Calculations on LiIr₂O₆ [P321] with r2SCAN meta-GGA yield a density of 9.30 g/cm3, an energy relative to competing phases of 36 meV atom⁻¹, an energy of cohesion of 4.66 eV per atom and a N(EF) of 0.59 per eV per atom.